- Na8Tl7Ni8CoF48 in P312, (111) surface plane: r²SCAN (remark: may be polar) surface energy per unit area 0.46 J m-2
- BaAu2Bi2 in P21/m: HSE06 computed energy band gap 0.00 eV
- AgMg2AlS4 in Pmn21, (110) surface: r2SCAN+rVV10 VBM depth below vacuum 6.20 eV
- Mn2FeGaN in C2/m, (201) surface: r²SCAN electron work function 4.80 eV
- B20 osmium monosilicide: r2SCAN+rVV10 shear modulus 90 GPa, modulus of elasticity 240 GPa
- Ag4Cd in I4/m: r2SCAN+rVV10 theoretical density 10.36 g/cm3, decomposition energy (negative if stable) 1 meV atom⁻¹, cohesive energy 2.85 eV atom⁻¹, total density of states (TDOS) at E_F 0.26 per eV per atom
- Zn2Si2SbAs3 in C2, Ge on Sb's site: the study of a defect (r2SCAN, against HSE06's band edges) mid-gap defect formation energy in the most favourable chemical-potential limit 0.14 eV
- RuAl6 in Cmcm: r²SCAN square root of the Fermi-surface average of v_F² 4.75 10⁵ m/s
- Zr3NbC4 in R-3m, (01-18) surface plane: r²SCAN surface energy per unit area 1.58 J m-2
- Sc3Bi2Te in C2/m, (131) surface plane: r²SCAN ΔE_ads of undissociated H2O at the r²SCAN level -0.86 eV
- rubidium tetracyanoplatinate (Rb2Pt(CN)4) in Imma: r2SCAN+rVV10 bulk modulus 22 GPa
- Fe3GaSi2 in P4/mmm: r²SCAN shear modulus 145 GPa, modulus of elasticity 364 GPa